AlAs, V_Al-mediated Ge_Al diffusion, path: the lowest for long-range travel, charge -2
functional: r2SCAN meta-GGA
remark: not checked against measurements
diffusion barrier at -1.5% volume change under isotropic (hydrostatic) strain: 2.102 eV
diffusion barrier at +1.5% volume change under isotropic (hydrostatic) strain: 2.093 eV
activation energy for migration in the most favorable orientation, (001) biaxial strain of -2%: 1.908 eV
activation energy for migration in the most favorable orientation, (001) biaxial strain of +2%: 1.960 eV
minimum hopping barrier among orientations at ε = -1% under uniaxial stress σ ∥ [110]: 2.046 eV
minimum hopping barrier among orientations at ε = +1% under uniaxial stress σ ∥ [110]: 2.062 eV

the gas-phase silylation CoCl2 + SiHCl3 → Co(SiCl3)Cl + HCl
functional: CCSD(T)//ωB97X-D3(BJ)
remark: not checked against measurements; the saddle lies below the separated products; its basis overbinds saddles with such heavy atoms, so the barrier is probably too low
enthalpy of activation at 298 K relative to the separated reactants on the quartet path: 131.4 kJ/mol

gaseous Sb(SiMe3)Cl2⁻, doublet, anion of: dichloro(trimethylsilyl)antimony
functional: ωB97X-D3(BJ)
lowest spin population on an individual chlorine atom from Hirshfeld analysis: 0.05
maximum Hirshfeld Nα − Nβ on one Cl atom: 0.06

C [Fd-3m], As on C's site next to interstitial H, net spin 1 μB at charge +1 and 0 μB at charge 0, in a metastable form at charge 0
functional: DD-r²SCAN
remark: the pair isn't bound at some charges
mass-weighted displacement ΔQ between charge states +1 and 0: 0.50 amu^½ Å
max. atomic displacement, +1/0: 0.16 angstrom

β-Si₃N₄(101̄0) with a mixed termination of 4.5 NH₂ nm⁻² and 4.5 NH nm⁻², etch step (*N)3Si(NH2) + HCl(g) → (*N)2SiCl(NH2) + *NH (HCl breaking the Si-N back bond), A_cell = 1.32 nm²
functional: transition-state theory on HSE06-D3(BJ)//r²SCAN+rVV10 with a CCSD(T) cluster correction
remark: r2SCAN+rVV10 missed its lab check on barriers; a higher saddle may lie on the way; the saddle covers only a later part of the step
log₁₀ of the barrier-crossing rate (s⁻¹ per free site) from the gas phase at 600 °C and 1 Torr: -4.1

oxidation of the Al–Sb bond in the AlSb cluster model AlCl₂(H₂O)-SbH₂ by Br₂ in aqueous solution, 3 extra explicit waters, c(etchant) = 1 mol/L, oxidation in one step
functional: ωB97M-V/SMD//B3LYP-D4
remark: this method missed its lab check; rough, as its top isn't a saddle; the metal has fewer neighbors than in many solids, so may react far more easily than its film; the metal may hold too few waters; ωB97M-V's barriers on metals are below measured ones
Δ‡G at 25 °C (greatest increase from the reactants or any preceding local minimum): 7.9 kJ/mol
base-10 logarithm of the per-bond Eyring rate in s⁻¹ at 25 °C and an etchant concentration of 1 mol L⁻¹: 11.4

gas-phase abstraction Co(Me-amd)2 + OH → Co(CH3NC(CH2)NCH3)(Me-amd) + H2O, Me-amd: N,N'-dimethylacetamidinate
functional: PW6B95-D3(BJ)//ωB97X-D3(BJ)
remark: the same calculation in ωB97M-V missed its lab check on transition metals' reaction enthalpies; a ground state's spin is unsure
heat of reaction ΔH at 298 K: -82.3 kJ/mol

oxidation of the In–P bond in the InP cluster model In(OH)₂(H₂O)-PH₂ by H₂O₂ in aqueous solution, multistep oxidation in 1 M etchant with 3 extra explicit solvent waters
functional: PBE0-D3(BJ)/SMD//B3LYP-D4
remark: this method missed its lab check; includes the metal's uptake of water; the metal may hold too few waters
ΔG_TS4 relative to the sum of the isolated reactants (transfer of 2 H, T = 25 °C): -292.7 kJ/mol
Gibbs energy of the fourth intermediate relative to the separated reactants (with the bond whole and a new group other than water on the metal after the oxidant has split, 25 °C): -296.6 kJ/mol
G(TS5, In–P cleavage) − G(separated reactants) at 25 °C: -278.8 kJ/mol